DFT results

* Al₂WO₆ (aluminum tungsten oxide) in #60: DFT (r2SCAN) K0 238 GPa